DFT results

- Cs2F6Sn (space group Fm-3m, no. 225): PBEsol CBM effective mass 0.72 m_e
- SnGeS2 (space group Cmc21): SCAN CBM effective mass 0.29 m_e
- cotunnite-type Cl2Sn, (100) biaxial strain, ε = +4.5%: rev-vdW-DF2 (remark: doubtful) CBM effective mass 1.18 m_e
- AsLiO2 (space group P3m1, no. 156): r²SCAN+D3(BJ) CBM effective mass 1.14 m_e
- hexagonal BN, uniaxial [0001] strain of +0.75%: rev-vdW-DF2 CBM effective mass 0.53 m_e
- defect chalcopyrite Ga2Se4Zn: PBE CBM effective mass 0.14 m_e
- AlO6Sn2Ta (space group P4/mmm, no. 123): PBEsol (remark: doubtful) CBM effective mass 0.40 m_e
- Ca2LaNbO6 (space group Pmm2, no. 25): PBEsol CBM effective mass 0.63 m_e
- Hf2La2O7 pyrochlore: PBEsol (remark: doubtful) CBM effective mass 0.77 m_e
- F3Y (space group Pm-3m, no. 221): PBEsol CBM effective mass 0.66 m_e
- Li3NO4 (space group Pnma, no. 62): PBE+D3(BJ) CBM effective mass 1.83 m_e
- AlInN3Y (space group P21, no. 4): PBE CBM effective mass 0.37 m_e